First-principles data

compound, symmetry, case, method, remark, result
ordered Zr0.5Ti0.5Ge2, F222, -, r²SCAN, -, cell length a 5.150 Å; lattice parameter b 8.820 Å; cell parameter along the c axis 8.986 Å; crystal density 6.990 g/cm^3; nearest-neighbor distance averaged over all atoms 2.684 Å; mean bond length at the Zr site for 10-fold coordination 2.855 Å
CuAl2AsSe2, I-4m2, -, r²SCAN, -, cell length a 3.955 Å; cell parameter along the c axis 16.90 Å; crystal density 4.402 g/cm^3; nearest-neighbor distance averaged over all atoms 2.424 Å; minimum atomic pair distance r_min 2.414 Å
MnIr2Co, P4/mmm, "Fe_{Mn}, 1 in 8", r²SCAN, "doubtful: the cells may be in different spin or electronic states, so their differences needn't come from the stated change", cell length a 3.830 Å; cell parameter along the c axis 3.571 Å; average distance from the dopant site to its 12 nearest neighbors 2.648 Å; relative change in volume per atom -1.530 %
HfZr5C5, P-1, -, r²SCAN, -, cell length a 4.696 Å; lattice parameter b 5.750 Å; cell parameter along the c axis 6.660 Å